Si(100)-(2×1), with one H on each dimer atom, carrying the product of MoO2Br2 → MoOBr2(H)* + O* (with what it took from the surface in brackets), H2 adsorbed, 1.18 nm² cell by r²SCAN+rVV10 → change in surface dipole moment per simulation cell upon adsorption (positive when its positive end faces outward) 0.02 e Å, vibrational zero-point term in the adsorption energy 0.04 eV, entropy change upon adsorption within the harmonic approximation, T = 250 °C, p = 1 bar -59 J/(mol K)
a-InGaZnO4 at a low density of 5.24 g/cm³, O atom (bonded to 3 In and 1 Ga; to 3 In without the defect; 2.60 Å from the defect) at interstitial H (charge -1; as H on metal; nearest metals In at 1.8 Å, In at 1.9 Å, Zn at 2.6 Å, Ga at 2.8 Å and In at 3.4 Å) by HSE06 on r²SCAN geometries (remark: such values missed their lab check; a learned potential made the glass; usually not the lowest form at this charge; includes a lasting rearrangement of the glass) → ¹⁷O QCC (C_Q) 3.00 MHz
aluminum- and gallium-doped Pca2_1 Hf0.5Zr0.5O2 with the two dopants on 6.25% and 6.25% of the cation sites respectively and 3.12% of the O sites vacant for charge compensation, stress-free, one Hf14Zr14Al2Ga2O62 SQS, homogeneous ferroelectric reversal, oxygen shifting across the cation planes via the Pbcm phase by DFT (r2SCAN) (remark: the same calculation in r2SCAN+rVV10 missed its lab check; the polar phase is strongly distorted; includes an atom's hop to another site; real films switch at far lower fields) → intrinsic coercive field from the maximum slope of the switching path, forward 24.8 MV/cm, intrinsic coercive field from max. dE/dP along the path, backward switching 13.0 MV/cm
fluorinated (110) surface of rutile SnO2, with initial terminal and bridging F coverages of 4.7 and 4.7 nm⁻², respectively, after substituting 2 F for each of 3.1 O per nm², periodic surface cell, 1.29 nm² in area by r²SCAN+rVV10 (remark: a rebuilt layer, which a real surface needn't reach; from a provisional projection; sensitive to the slab's thickness) → mean back-bond ICOHP before the modification step for surface tin that takes up 1 added F (only bonds to fluorine and oxygen that remain intact) -4.58 eV, ICOHP averaged over the intact back bonds from surface Sn carrying 1 added F to its F and O neighbors, after modification -4.70 eV
gas-phase ion-pair formation e⁻ + Co(CO)2(NO)(CNMe) → Co(CO)2(CNMe)⁺ + NO⁻ + e⁻, CNMe: methyl isocyanide by ωB97M-V//ωB97X-D3(BJ) (remark: not checked against measurements; far from the other functionals; spin-contaminated) → thermodynamic threshold energy at 0 K 7.36 eV
O2 on W(110) by detailed balance with unit sticking on RPBE//rev-vdW-DF2 (remark: the same calculation in rev-vdW-DF2 missed its lab check on binding energies; some starts fell apart, so it may be short-lived) → base-10 logarithm of the desorption rate constant in s⁻¹ at 200 °C 3.9, base-10 logarithm of the desorption rate constant in s⁻¹ at 300 °C 5.9, base-10 logarithm of the desorption rate constant in s⁻¹ at 400 °C 7.3
Ge, substitutional zinc atom, at the measured lattice, charge -2, atom: Ge with 1 Zn at 2.38 Å and 3 Ge at 2.44 Å, 2.4 Å from the defect by PBEsol ΔSCF on r²SCAN geometries (remark: such values missed their lab check; one k-point can split like atoms by about 0.3 eV) → Ge 2p BE shift vs. pristine crystal -0.86 eV
bare monoclinic HfO2(001), ordered monolayer of the amine C4H11N (R-NH2 → RNH2*, R = butyl), 3.79 molecules per nm², 1 per cell by rev-vdW-DF2 (remark: not checked against measurements) → SAM formation energy per molecule vs the unfunctionalized surface and gas-phase precursor (negative if exothermic) -1.82 eV, grafting energy per unit area from the vapour onto the ungrafted surface (negative = favourable) -6.9 eV/nm²
(32-52) twin interface in hcp Hf by DFT (r2SCAN) (remark: a lower structure may exist; may depend on the cell's size) → d_min(Hf-Hf) 2.81 Å
AlF3 + SiH4 → Al(SiH3)F2 + HF (silylation, gas phase) by transition-state theory with Eckart tunneling on ωB97M-V//ωB97X-D3(BJ) (remark: not checked against measurements) → base-10 logarithm of the high-pressure-limit probability of reaction per collision at 100 °C -25.8, base-10 logarithm of the high-pressure-limit probability of reaction per collision at 200 °C -20.9, base-10 logarithm of the high-pressure-limit probability of reaction per collision at 300 °C -17.7, base-10 logarithm of the high-pressure-limit probability of reaction per collision at 400 °C -15.4
gas-phase reaction CHCCHCHCHO → CHCHCCH + HCO by ωB97M(2)//PBE0-D3(BJ) (remark: not checked against measurements) → heat of reaction, ΔH, at 298 K 417.6 kJ mol⁻¹
GaN (P6_3mc, No. 186), Be substituting for Ga at an extrinsic stacking fault (ESF) on (0001), in the q = -1 charge state by PBEsol on r²SCAN geometries (remark: not checked against measurements) → dopant segregation energy at the site closest to the fault plane, taken from the side of the polar fault with the lower dopant energy, negative values meaning segregation is favored 0.180 eV, dopant segregation energy at the most favorable site near the fault, taken from the side of the polar fault with the lower dopant energy, negative values meaning segregation is favored 0.018 eV
the reaction CHNCH* → HCN* + CH* on Al/Ir-terminated IrAl(110) by RPBE//rev-vdW-DF2 → Ea from the adsorbed reactant 1.55 eV
Ge (Fd-3m) with P on 1.85% of the Ge sites (8.1×10²⁰ cm⁻³), periodic array of neutral dopants, at the undoped r2SCAN lattice, no spin-orbit coupling, conduction band edge taken at L by DFT (r2SCAN) (remark: not checked against measurements; the Fermi level is uncertain; the sampled k-points may miss some valleys) → Fermi energy measured from the bottom of the conduction band 0.460 eV
hydroxylated monoclinic ZrO2(-111) with 4.5 bridging OH nm⁻², reaction O-H* + Mo(PhEt)2 → O-Mo(PhEt)(PhEt·H)* (Mo(PhEt)2 = bis(ethylbenzene)molybdenum), 1.33 nm² of surface per supercell by optB88-vdW//r²SCAN+rVV10 (remark: r2SCAN+rVV10 missed its lab check on barriers; a lower path may exist) → ETS − EIS, with the adsorbed state as initial state (IS) 1.28 eV, apparent activation energy relative to the separated reactants 0.03 eV
In2O3 (amorphous), O atom (bonded to 4 In at 2.14 to 2.23 Å) (the higher in coupling of 2 such), defect-free quenched configuration #3 by DFT (r2SCAN) (remark: such values missed their lab check; a learned potential made the glass; the sign means little, as η is near 1) → ¹⁷O QCC (C_Q) 1.60 MHz, quadrupole asymmetry parameter η 0.92
gas-phase dissociative electron attachment e⁻ + GaMe2(NHMe) → GaMe2⁻ + NHMe by ωB97M-V//ωB97X-D3(BJ) (remark: not checked against measurements) → thermodynamic threshold energy at 0 K 2.68 eV
aqueous cleavage of the Si-O bond of Si(OPO(OH)2)(OSiH3)2-OSiH3 (a cluster model of SiO2) by water, associative pathway in pure water, 3 extra explicit H2O by r²SCAN-D4/SMD//B3LYP-D4 (remark: this method missed its lab check) → Gibbs free energy change at 25 °C on going from the separated reactants to transition state 4 (breaking of the Si-O bond) 38.3 kJ mol⁻¹, Gibbs free energy of the product complex relative to the separated reactants at 25 °C -13.5 kJ mol⁻¹
reaction Ru(cymene)(chd)* → Ru(cyclo[C(C(CH3)2)CHCHC(CH3)CHCH])(chd)* + H* on Ru(0001) precovered with 10.1 H per nm², 1.59 nm² cell, chd: 1,3-cyclohexadiene, cymene: p-cymene by harmonic transition-state theory on rev-vdW-DF2 (remark: this method missed its lab check on clean surfaces' barriers; the search may have missed a lower arrangement of the layer; any barrier to entering the layer is left out; may be too fast, as any rise to the separated fragments isn't counted) → log10 of the reactive sticking probability at 300 °C, assuming no blocking by the layer 0.0
Cu (Fm-3m), cleavage through a sheet of interstitial H in the (111) plane, 36.17 H per nm² or 2 per primitive cell of the plane, neutral cell, cut between atomic planes 2.06 Å apart by DFT (r2SCAN) (remark: not checked against measurements; the guests by themselves already part the crystal) → change in work of separation per H solute atom vs. the undoped crystal, without surface relaxation -0.52 eV, ideal cleavage strength (rigid separation) 0.91 GPa, change in peak cohesive stress (σ_max − σ_max,pure)/σ_max,pure -95.9 %
layer of F adatoms on RuSi(110) (CsCl structure, mixed Ru+Si termination), slab area 0.97 × 10⁻¹⁴ cm² per cell by optB88-vdW//rev-vdW-DF2 (remark: not checked against measurements; the surface itself rearranges; at best metastable in rev-vdW-DF2; lies above a mixture of thinner and denser layers in rev-vdW-DF2; may be far too high, as forms that rebuild the surface were set aside) → adsorbate formation energy averaged over the layer, 14.4 nm⁻², with the chemical potential set by F2(g) -3.29 eV, adsorbate formation energy averaged over the layer, 15.4 nm⁻², with the chemical potential set by F2(g) -3.33 eV
gaseous TiCp⁺, triplet, cation of: (cyclopentadienyl)titanium by r²SCAN-D4//ωB97X-D3(BJ) (remark: the singlet is spin-contaminated, so the true gap is probably about twice this) → singlet–triplet electronic energy gap (ES − ET) 0.44 eV
interstitial hydrogen in amorphous indium gallium zinc oxide (In:Ga:Zn = 3:1:2), H bound to a pair of In atoms at distances of 1.78 and 1.96 Å, q = -1, no O closer to H than the one at 2.35 Å by DFT (r2SCAN) (remark: a learned potential made the glass; this method's wavenumbers just missed their lab check) → highest H vibrational frequency in the harmonic approximation 1769 cm-1, q_Bader(H) -0.44 e
oxidation of GeH2(SiH3)–SiH3 (SiGe model cluster) at the Ge–Si bond by CH3COOOH(aq), concerted oxidation with 3 additional explicit waters, etchant concentration 1 mol L⁻¹ by ωB97M-V/SMD//B3LYP-D4 (remark: this method missed its lab check; ωB97M-V's barriers for Ge and SiGe are far above those from measured etch rates) → gas-phase electronic contribution to ΔG‡ at 25 °C 107.0 kJ mol⁻¹, continuum solvation term of the activation Gibbs energy ΔG‡ at 25 °C -45.8 kJ mol⁻¹, ZPE correction to the activation free energy at 25 °C -0.5 kJ mol⁻¹, thermal enthalpy part of the Gibbs energy barrier at 25 °C -1.2 kJ mol⁻¹, entropic barrier −TΔS‡ at 25 °C 53.4 kJ mol⁻¹
isolated Pd adatom on free-standing 1H-phase monolayer MoS2 with one S vacancy in the top surface, strained biaxially by +2% (tensile) by RPBE on r²SCAN+rVV10 geometries (remark: not checked against measurements) → Eb(top→bottom) through the sheet, referenced to the landing site 5.13 eV, energy barrier for penetration through the sheet from below, measured from the landing site 3.38 eV
(10-15)[1-210] symmetric tilt GB in hcp Re by PBEsol + Landauer transport (remark: the same calculation in r2SCAN missed its lab check; may depend on the cell's size) → Sharvin-corrected specific resistance 1.08 fΩ m², mean electron reflectance 61.4 %, conductance per area from the Landauer formula 0.5677 ×10¹⁵ S/m²
octafluorocyclobutane adsorbed on 4H-SiC(0001), with one OH on each top Si atom, molecularly adsorbed at 1.02 per nm² by RPBE-D3//r²SCAN+rVV10 (remark: not checked against measurements; an idealized termination) → ΔE_ads (negative means binding) -0.22 eV
amorphous Ga-Zn mixed oxide with a molar Ga-to-Zn ratio of 1:5, Ga atom (bonded to 4 O; 2.95 Å from the defect) at an O vacancy holding two H (charge 0; as two H on metals; the missing O was bonded to 2 Ga and 1 Zn; nearest metals Ga at 1.7 Å, Zn at 1.9 Å, Ga at 2.9 Å, Zn at 3.4 Å and Zn at 3.6 Å) by DFT (r2SCAN) (remark: not checked against measurements; a learned potential made the glass; includes a lasting rearrangement of the glass; with the core hole its sign may differ) → initial-state Ga 1s core-level binding energy shift relative to the Ga average in the defect-free film -0.20 eV, initial-state Ga 1s core-level shift (CLS) from the same atom's binding energy in the pristine structure -0.23 eV
gaseous CrI3, name: chromium triiodide by binary-encounter-Bethe (BEB) theory on Hartree-Fock orbitals with an ωB97M-V threshold (remark: not checked against measurements; its ionization threshold is unsure; Hartree-Fock's electronic state may differ from DFT's) → σ_ion (total, electron impact, 70 eV) 17.8 Å², σ_ion (total, electron impact, 100 eV) 16.5 Å², σ_ion (total, electron impact, 200 eV) 12.3 Å², σ_ion (total, electron impact, 500 eV) 6.93 Å², σ_ion (total, electron impact, 1000 eV) 4.15 Å²
gas-phase bond fission of NiOF yielding NiF + O by r²SCAN-D4//ωB97X-D3(BJ) (remark: not checked against measurements; an electronic state is unsure) → dissociation energy at 0 K 4.62 eV
α-Al2O3, fluorine-on-oxygen substitution, charge +1, atom: Al with 5 O at 1.83 to 1.95 Å and 1 F at 1.94 Å, 1.9 Å from the defect by PBEsol ΔSCF on r²SCAN geometries (remark: such values missed their lab check, which had only other elements) → Al 2p BE shift vs. pristine crystal 0.76 eV
an O vacancy near the interface of amorphous Al2O3 on amorphous InGa3Zn2O8, 2.6 Å into the amorphous InGa3Zn2O8 from interface 1, total charge 0, reaction: the O vacancy + H2 → 2 H on its cations by r²SCAN+rVV10 (remark: one path at one site in one model; not checked against measurements) → forward barrier height 1.05 eV, reverse energy barrier 1.15 eV, ΔE_rxn -0.10 eV